tetragonal Ta3Se2 in I4/mmm, #139 / r²SCAN+rVV10 / crystal density 12.00 g/cm3 / energy relative to the most stable decomposition products 37 meV/atom / crystal binding energy relative to isolated atoms 6.67 eV per atom / electronic density of states at the Fermi level N(EF) 0.35 per eV per atom
tetragonal ThScYCsTe2 in P4mm, #99 / DFT (r2SCAN) / crystal density 6.49 g/cm3 / energy relative to the most stable decomposition products 119 meV/atom / crystal binding energy relative to isolated atoms 4.21 eV per atom / electronic density of states at the Fermi level N(EF) 0.62 per eV per atom
Rb2Sn2O3 in R-3m / r²SCAN+rVV10 / crystal density 4.79 g/cm3 / energy relative to the most stable decomposition products -53 meV/atom / crystal binding energy relative to isolated atoms 4.07 eV per atom
triclinic MnCu11La12O36 in P-1, #2 / hybrid DFT (HSE06) / crystal density 7.23 g/cm3 / energy relative to the most stable decomposition products 72 meV/atom
SrBi7Cu7RuO8Se8 in Pm / DFT (r2SCAN) / crystal density 8.34 g/cm3 / energy relative to the most stable decomposition products 46 meV/atom / crystal binding energy relative to isolated atoms 3.75 eV per atom
RaPb2TeSe2 in P-3m1 / r²SCAN+rVV10 / crystal density 7.53 g/cm3 / energy relative to the most stable decomposition products 26 meV/atom / crystal binding energy relative to isolated atoms 3.74 eV per atom
rock-salt GeS / DFT (r2SCAN) / crystal density 4.43 g/cm3 / crystal binding energy relative to isolated atoms 3.56 eV per atom / electronic density of states at the Fermi level N(EF) 0.003 per eV per atom [lab value: GeS (Pnma): cohesive energy 715 kJ/mol (heats of formation); GeS (amorphous): density 3.31 g/cm³ (red-brown form, specific gravity)]
orthorhombic Sn2MgSb2 in Cmc21, #36 / r²SCAN+rVV10 / crystal density 5.89 g/cm3 / energy relative to the most stable decomposition products 140 meV/atom / crystal binding energy relative to isolated atoms 2.90 eV per atom / electronic density of states at the Fermi level N(EF) 0.21 per eV per atom